DFT results

Compound	Case	Functional	Remark	Intrinsic-atomic-orbital (IAO) charge of Hf (ground state) [e]
amorphous HfO2/monolayer WSe2 stack	Hf atom (bonded to 6 O at 2.06 to 2.29 Å and 1 Cl at 2.47 Å; bonded to the added Cl; 2.7 Å into the amorphous HfO2 from the interface) at an O dangling bond (backed by two Hf) with Cl in place of the O (charge 0; 0.9 Å into the amorphous HfO2 from the interface) in a stack	HSE06 on HSE06+D3(BJ) geometries	one small model of the interface	1.49
non-crystalline HfO2 layer over a non-crystalline InGaZnO4 underlayer	Hf atom (bonded to 5 O at 1.98 to 2.17 Å and 1 F at 2.72 Å; bonded to the added F; 0.9 Å into the amorphous HfO2 from the interface) at an O vacancy with added F (charge +1; 0.9 Å into the amorphous InGaZnO4 from the interface) in a stack	HSE06	one small model of the interface; includes a wider rearrangement of the stack	1.58